DFT results

monoclinic BiS2 (C2/m) | r²SCAN+rVV10 | hole effective mass along the a axis: 0.26 mₑ | b-axis hole effective mass: 0.29 mₑ | effective hole mass along the ab-plane normal: 2.2 mₑ